crystal & space group & observed & functional & formation energy [eV per atom] \\
\hline
L12 Fe$_{3}$Pt & Pm-3m, cubic & - & BEEF-vdW & -0.09 \\
SnGeS$_{3}$ & P2$_{1}$/c, monoclinic & - & SCAN & -0.42 \\
Hg$_{3}$AsS$_{4}$Cl & P6$_{3}$mc, hexagonal & - & r²SCAN & -0.32 \\
antifluorite potassium oxide & - & formation enthalpy -361.5 kJ/mol (298 K) & revPBE & -0.89 \\
hydroxyl topaz (Al$_{2}$SiO$_{4}$(OH)$_{2}$) & Pnma, orthorhombic & - & rVV10 & -2.53 \\
monoclinic cadmium metasilicate & - & formation enthalpy -1189 kJ/mol (monoclinic, 298 K) & r2SCAN+rVV10 & -2.40 \\
CaIrO$_{3}$ (calcium iridate) & Cmcm, orthorhombic & - & revPBE+D3 & -1.66 \\
ScAg$_{2}$ & I4/mmm, tetragonal & - & revTPSS & -0.31 \\